Simulation summary

a single Mg adatom on Rh(110) by DFT (PBEsol) => shortest interatomic distance to Rh at the equilibrium adsorption site (lowest in energy) 2.64 Å, adatom z coordinate at its ground-state site, with the clean surface's topmost atom at z = 0 1.41 Å, Bader charge at the most stable site 1.31 e, abs(m_s) of the adatom from Hirshfeld partitioning, lowest-energy adsorption site 0.00 μ_B